DFT results

Ta solute at the Σ19 (116)/[1-10] symmetrical tilt grain boundary of bcc Mo, Γ = 1/0.61 atoms/nm² / PBEsol (remark: only its sign in r2SCAN was checked against measurements) / effect of solute on work of separation, per solute atom, Rice-Wang (positive = cohesion-enhancing, negative = embrittling), without solute rearrangement to other surface sites: 0.40 eV